Computed values

When the 11 O atoms (those within 4 Å of the defect) at an O vacancy (charge +2; the missing O was bonded to 1 In and 2 Ga; nearest metals In at 2.1 Å, Ga at 2.6 Å, Ga at 2.7 Å, Ga at 2.8 Å and Zn at 3.0 Å) in InGaZnO4 with an amorphous structure is calculated with r²SCAN (remark: not checked against measurements; a learned potential made the glass; includes a lasting rearrangement of the glass; without the cell's charged background, about 0.2 eV higher per unit of positive charge), the average initial-state O 1s core-level binding energy shift relative to the same atoms in the defect-free structure is -0.09 eV.